Computed values

According to DFT-r2SCAN, Mg2ZrAg3 [P4/mmm] has a Mg–Ag nearest-neighbor distance of 2.84 angstrom and a Zr–Ag nearest-neighbor distance of 3.01 angstrom.

According to DFT-r2SCAN, ZrRh2Al5 [I4/mmm] has a Rh–Al nearest-neighbor distance of 2.47 angstrom and a Zr–Al nearest-neighbor distance of 2.88 angstrom.

According to DFT-r2SCAN, CaZrNi2As2 [P63/mmc] has a Ni–As nearest-neighbor distance of 2.29 angstrom, a Zr–Ni nearest-neighbor distance of 2.82 angstrom and a Ca–As nearest-neighbor distance of 3.08 angstrom.

At the r2SCAN+U+rVV10 level, V2WBr12 [C2/m] shows a W–Br nearest-neighbor distance of 2.46 angstrom and a V–Br nearest-neighbor distance of 2.49 angstrom.